- fluorinated (0001) surface of α-Al2O3, with 5.1 terminal and 5.1 bridging F per nm², recoil ejection of Al from the surface, Al launched straight out along the surface normal, 5×Al-O + 1×Al-F bonds, 3.24 Å under the highest atom, A = 1.37 nm², T = 0 K: r²SCAN molecular dynamics (remark: not checked against measurements; it probably comes clear as an ion, and the cost of making it neutral is counted; it probably has to squeeze past another atom) Eth for recoil ejection 24.6 eV, recoil threshold in units of the frozen-atom removal energy 1.47
- pristine Al(111) after an uptake of 14.5 Cl atoms nm⁻², recoil ejection of Cl from the surface, Cl recoil perpendicular to and away from the surface, outermost site, 1 Cl–Al surface bond, cell area 0.83 nm², 0 K: r²SCAN molecular dynamics (remark: this method missed its lab check on differences between elements' cohesive energies) recoil threshold Eth, Cl removed as Cl3Al 4.14 eV
- Si0.5Ge0.5(100)-(2×1), with one H on each dimer atom, then modified (added O: 3.3 per nm²), recoil ejection of SiHO from the surface, kick along the outward normal to the group SiHO as a whole with ligands that it shared with its neighbours, which has 1 Si-Ge, 1 Si-O and 1 O-Si bonds to the surface and whose Si lies 1.36 Å below the highest atom, 1.22 nm² cell at 0 K: r²SCAN molecular dynamics (remark: not checked against measurements; the threshold for a recoil of one of its atoms alone could be quite different) Eth for recoil ejection 11.5 eV, recoil threshold in units of the frozen-atom removal energy 1.19
- Si(110), with one H on each top Si atom, then modified (H replaced by F: 0.8 per nm²), recoil ejection of SiF from the surface, kick along the outward normal to the group SiF as a whole, which has 3 Si-Si bonds to the surface and whose Si lies 1.31 Å below the highest atom, 1.25 nm² cell at 0 K: r²SCAN molecular dynamics (remark: this method missed its lab check on differences between elements' cohesive energies; a weaker kick sends it skimming sideways, and might free it in the end; the threshold for a recoil of one of its atoms alone could be quite different) Eth for recoil ejection 9.67 eV, recoil threshold in units of the frozen-atom removal energy 1.46
- initially bare amorphous InGaZnO4 surface modified by 1.7 added HF per nm², recoil ejection of F from the surface, F atom 0.36 Å below the topmost atom, with 1 F-Ga bond to the surface, recoil along the outward surface normal, 1.16 nm² cell, 0 K: r²SCAN molecular dynamics (remark: not checked against measurements; a learned potential made the glass) Eth for recoil ejection 6.33 eV, recoil threshold in units of the frozen-atom removal energy 1.12
- amorphous HfO2 slab, bare before O was replaced by 2 Cl at 2.5 per nm², recoil ejection of HfCl from the surface, HfCl (bridging ligands included) kicked normal to and out of the surface, 3 Hf-O, 3 Hf-Cl and 1 Cl-Hf bonds to the surface, Hf lying 3.63 Å below the top atom, 1.19 nm² lateral cell, 0 K: r²SCAN molecular dynamics (remark: not checked against measurements; may be off, as the trajectory didn't conserve energy well; it passes close to another atom; a learned potential made the glass; the threshold for a recoil of one of its atoms alone could be quite different) recoil threshold Eth, Hf removed as HfCl4 18.8 eV
- GaN (10-10) bearing one NH2 on every topmost Ga atom and one H on every topmost N atom, recoil ejection of Ga(NH2) from the surface, entire Ga(NH2) fragment knocked perpendicularly away from the surface, initially held by 3 Ga–N bonds with its Ga atom 2.47 Å lower than the highest atom, lateral cell area 0.99 nm², 0 K: r²SCAN molecular dynamics (remark: not checked against measurements; may be off, as the trajectory didn't conserve energy well; the threshold for a recoil of one of its atoms alone could be quite different) Eth for recoil ejection 12.3 eV, recoil threshold in units of the frozen-atom removal energy 1.66
- one-layer MoS2 with 2.9 S atoms per nm² replaced by O, recoil ejection of MoO2 from the surface, whole MoO2 group kicked away from the surface along its normal, ligands shared with neighbours included, 4 Mo-S and 4 O-Mo surface bonds, Mo 1.66 Å below the topmost atom, 1.40 nm² slab cell at 0 K: r²SCAN molecular dynamics (remark: not checked against measurements; it probably has to squeeze past another atom; the threshold for a recoil of one of its atoms alone could be quite different) Eth for recoil ejection 18.7 eV, recoil threshold in units of the frozen-atom removal energy 1.10
- pristine W(110) after an uptake of 1.2 H atoms nm⁻², recoil ejection of H from the surface, H recoil perpendicular to and away from the surface, outermost site, 3 H–W surface bonds, cell area 0.85 nm², 0 K: r²SCAN molecular dynamics (remark: this method missed its lab check on differences between elements' cohesive energies) Eth for recoil ejection 3.19 eV, recoil threshold in units of the frozen-atom removal energy 1.01
- uncovered GaP(110) substrate, recoil ejection of Ga from the surface, Ga sitting 0.60 Å below the top atom, 3-fold coordinated to substrate P, kicked straight out along the normal, lateral cell area 1.25 nm², 0 K: r²SCAN molecular dynamics (remark: not checked against measurements) Eth for recoil ejection 6.88 eV, recoil threshold in units of the frozen-atom removal energy 1.08
- pristine Cu(111) after an uptake of 4.6 O atoms nm⁻², recoil ejection of CuO from the surface, kick along the outward normal to the group CuO as a whole with ligands that it shared with its neighbours, which has 9 Cu-Cu and 2 O-Cu bonds to the surface and whose Cu lies 1.10 Å below the highest atom, 0.66 nm² cell at 0 K: r²SCAN molecular dynamics (remark: this method missed its lab check on differences between elements' cohesive energies; the threshold for a recoil of one of its atoms alone could be quite different) Eth for recoil ejection 7.75 eV, recoil threshold in units of the frozen-atom removal energy 1.22
- α-quartz SiO2(10-10) with 7.6 vicinal silanols per nm², recoil ejection of Si(OH) from the surface, entire Si(OH) fragment knocked perpendicularly away from the surface, initially held by 3 Si–O bonds with its Si atom 1.35 Å lower than the highest atom, lateral cell area 1.31 nm², 0 K: r²SCAN molecular dynamics (remark: not checked against measurements; the threshold for a recoil of one of its atoms alone could be quite different) recoil threshold Eth, Si removed as SiO(OH) 25.4 eV
- pristine Mo(110) after an uptake of 28.6 H atoms nm⁻², recoil ejection of MoH2 from the surface, outward normal kick, whole MoH2 moiety, anchored by 6 Mo-Mo and 5 Mo-H back-bonds, Mo 1.59 Å below the highest atom, 0.84 nm² cell, 0 K: r²SCAN molecular dynamics (remark: this method missed its lab check on differences between elements' cohesive energies; may be off, as the trajectory didn't conserve energy well) recoil threshold Eth, Mo removed as MoH4 6.47 eV
- bare rutile TiO2(110), recoil ejection of O from the surface, O sitting 1.11 Å below the top atom, 3-fold coordinated to substrate Ti, kicked straight out along the normal, lateral cell area 1.15 nm², 0 K: r²SCAN molecular dynamics (remark: not checked against measurements) Eth for recoil ejection 10.6 eV, recoil threshold in units of the frozen-atom removal energy 1.18